DFT results

Pb3SI3Br (001) surface (space group P2_1/m, no. 11), I-terminated, with Br beneath and, on the other side, I-terminated, with Pb beneath / r²SCAN+rVV10 / mean surface excess energy per unit area 0.19 J/m2 / mean tensile surface stress averaged over in-plane directions 0.1 N/m
Pt3Ge (001) surface (space group I4/mcm, no. 140), terminated by 2 Pt, with PtGe beneath and, on the other side, PtGe-terminated, with 2 Pt beneath / r²SCAN / mean surface excess energy per unit area 1.85 J/m2 / mean tensile surface stress averaged over in-plane directions 4.1 N/m
Cs2Te2 (space group Pbam, no. 55) / r²SCAN+rVV10 with HSE06 band edges / p-type limit of EF − EV -0.74 eV
Sr3GaAlSn2 (101) surface (space group Imm2, no. 44), Al-terminated, with Ga beneath / r²SCAN / work function φ 3.61 eV
ZrMoO5 (100) surface (space group C2/c, no. 15), O-terminated, with O and ZrMoO beneath / r²SCAN / isotropic part of the surface stress tensor (positive for tension) 1.5 N/m
rutile SnO2, defect pair of the O vacancy and substitutional Ta on the Sn site / PBE0 / metastable (+2/+3) CTL above the VBM 2.66 eV / metastable (+1/+2) CTL above the VBM 2.64 eV
Ca2TiNbO6 (space group P2_1/m, no. 11) / r²SCAN / Ti–O nearest-neighbor distance 1.99 Å / Nb–O nearest-neighbor distance 2.00 Å / Ca–O nearest-neighbor distance 2.35 Å
MnSn (space group P6/mmm), (0001) surface, ending in 2 Sn over Mn3Sn / r²SCAN / work function φ 4.65 eV
FeBe5 (110) surface (space group F-43m, no. 216), terminated by a half-occupied layer of Be, with FeBe3 beneath / r²SCAN / isotropic part of the surface stress tensor (positive for tension) 1.5 N/m
RbYbS2 (10-14) surface (space group R-3m, no. 166), S-terminated, with RbYb beneath / r²SCAN+rVV10 / outward relaxation of surface S atoms relative to the slab center 0.00 Å
tetragonal BaO2 (105) surface (space group I4/mmm, no. 139), terminated by a half-occupied layer of BaO2, with BaO2 beneath, from the bulk band edges / HSE / IP 4.71 eV
Sr2Ni3CuSi2 (space group P3m1), (10-10) surface, ending in half a plane of SrNiCu over 2 Si and, on the other side, ending in half a plane of SrNiCu over SrNi2 / r²SCAN / mean surface excess energy per unit area 1.46 J/m2 / mean tensile surface stress averaged over in-plane directions 1.0 N/m
HfO2 (space group Pca2_1, no. 29), C interstitial / DD-RSH-CAM (remark: further charges may be stable) / (+2/+4) CTL above the VBM 3.41 eV / (+2/+4) CTL below the CBM 3.78 eV / (+1/+2) CTL above the VBM 4.02 eV / (+1/+2) CTL below the CBM 3.17 eV / (0/+1) CTL above the VBM 4.08 eV / (0/+1) CTL below the CBM 3.11 eV
C15H12N6O3Zn (space group P-1, no. 2) / HSE / calculated monolayer band gap 3.96 eV
BaErCuS3 (space group Cmcm, no. 63), neutral Cu vacancy, Cu-rich / r²SCAN / ΔEf 1.03 eV
BeS (110) surface (space group P4_2/mnm, no. 136), terminated by a half-occupied layer of Be2S2, with Be beneath / r²SCAN / isotropic part of the surface stress tensor (positive for tension) 0.4 N/m
BaSr3Bi2O (107) surface (space group I4mm, no. 107), Bi-terminated, with Ba, Sr, O (out of SrO) and Sr beneath, from the bulk band edges / HSE / IP 3.33 eV
CsCl-type PrCd (100) surface, Pr-terminated, with Cd beneath and, on the other side, Cd-terminated, with Pr beneath / r²SCAN / mean surface excess energy per unit area 1.03 J/m2 / mean tensile surface stress averaged over in-plane directions 0.9 N/m
Sr2CuO2Br (space group R-3m), Li on Sr's site / r²SCAN with HSE06 band edges / (-1/0) CTL above the VBM 1.39 eV / (-1/0) CTL below the CBM 2.80 eV
Cu2CdSnSeS3 (space group I-42m, no. 121), statistically disordered mixed crystal / r²SCAN / heat of formation -0.51 eV atom⁻¹
Nb5Cu4Si4 (space group I4/m, no. 87), neutral Si vacancy, Si-rich / r²SCAN / ΔEf 3.61 eV
CaPb2UO6 (010) surface (space group P2_1/c, no. 14), O-terminated, with O beneath, from the bulk band edges / r²SCAN / electron affinity 3.96 eV
Sr2Ir4InSb3 (101) surface (space group P-4m2, no. 115), IrSb-terminated, with IrSb and IrSb beneath / r²SCAN / work function φ 4.91 eV
Fe3Ge4 (31-2) surface (space group C2/m, no. 12), Ge-terminated, with Fe beneath / r²SCAN / surface energy per unit area 1.32 J/m2